Computed values

Calculations on HgZn6S6Se (space group R3m) with r²SCAN yield a direction-averaged hole mass mh (harmonic mean) of 0.543 m0.
With PBEsol, we obtain for Cu2HgSiS4 (space group I-42m) a direction-averaged hole mass mh (harmonic mean) of 0.326 m0, a modulus of rigidity (Hill average) of 30.42 GPa, a Young's modulus (Voigt–Reuss–Hill average) of 81.54 GPa, an elastic stiffness constant C11 of 112.8 GPa and an elastic stiffness constant C12 of 75.39 GPa.
With PBEsol, we obtain for In2K3Cl5 (space group I4/mmm) a direction-averaged hole mass mh (harmonic mean) of 0.442 m0, a modulus of rigidity (Hill average) of 8.31 GPa, a Young's modulus (Voigt–Reuss–Hill average) of 21.95 GPa, an elastic stiffness constant C11 of 31.01 GPa and an elastic stiffness constant C12 of 21.81 GPa.
With SCAN+rVV10, we obtain for BaY2O4 (space group Cmcm) (remark: doubtful) a direction-averaged hole mass mh (harmonic mean) of 2.604 m0.
With r2SCAN+rVV10, we obtain for PbB2GeO6 (space group R-3) a direction-averaged hole mass mh (harmonic mean) of 1.674 m0.
With PBEsol, we obtain for Li2InGaS4 (space group I-4) a direction-averaged hole mass mh (harmonic mean) of 0.639 m0, a modulus of rigidity (Hill average) of 18.66 GPa, a Young's modulus (Voigt–Reuss–Hill average) of 48.89 GPa, an elastic stiffness constant C11 of 56.84 GPa and an elastic stiffness constant C12 of 30.81 GPa.
Calculations on Ba2LuAsO6 (space group Fm-3m) with PBEsol (remark: doubtful) yield a direction-averaged hole mass mh (harmonic mean) of 1.638 m0.
Calculations on MgBaPH (space group P3m1) with optB88-vdW yield a direction-averaged hole mass mh (harmonic mean) of 0.588 m0.
With r2SCAN+D3(BJ), we obtain for In2CdSiO6 (space group R3) (remark: doubtful) a direction-averaged hole mass mh (harmonic mean) of 1.577 m0.
With rVV10, we obtain for Si3GeS4Se4 (space group P1) (remark: doubtful) a direction-averaged hole mass mh (harmonic mean) of 2.229 m0.
With r²SCAN, we obtain for IrNaSe2 (space group P-3m1) a direction-averaged hole mass mh (harmonic mean) of 0.953 m0.
With PBEsol, we obtain for MgBa2S3 (space group P-3m1) a direction-averaged hole mass mh (harmonic mean) of 0.508 m0, a modulus of rigidity (Hill average) of 22.59 GPa, a Young's modulus (Voigt–Reuss–Hill average) of 59.31 GPa, an elastic stiffness constant C11 of 72.36 GPa and an elastic stiffness constant C12 of 42.72 GPa.